Calculated properties

one-shot HSE06 on r2SCAN+rVV10 orbitals and geometries predicts that a slab model of the monoclinic ZrO2 (001) surface (P21/c, free-standing, 6 cation layers) (2×1 cell, bare, doped with 1 Ba for Zr and 1 O vacancy per 54 Å² cell, dopants in the outermost cation layer) (remark: the same calculation in r2SCAN+rVV10 missed its lab check; the doped film is only metastable with the dopants in the middle) has a ΔE(Ba, middle → segregated site), negative if favorable of -2.901 eV per Ba.